Calculated properties

Cu2 Rb1 Sb2 [C2/m] / DFT (r2SCAN) / net magnetization: 0.00 Bohr magnetons per atom
As1 Cd1 In1 S1 [R3m] / DFT (r2SCAN) / net magnetization: 0.00 Bohr magnetons per atom
Ga2 O6 Sr3 [P1] / r²SCAN0 / net magnetization: 0.00 Bohr magnetons per atom
Ti2VN2 [Immm] / DFT (r2SCAN) / net magnetization: 0.00 Bohr magnetons per atom